crystal	space group	case	theory	remark	result
KGe2H3O5	P1	-	hybrid DFT (HSE06)	-	incompressibility 37 GPa
ordered GaP0.6Sb0.4	R3m, #160	(11-20) in-plane biaxial strain of +1%	DFT (r2SCAN)	-	lowest zone-center optical phonon frequency (negative if imaginary) 40.77 cm^-1
PdAg2F6	P-31m, #162	-	DFT (PBEsol)	doubtful	ε(0) 11.5
WCu2	P6/mmm, #191	constrained to the TiCu2 lattice	rSCAN	doubtful	mean Fermi speed 2.845 10⁵ m/s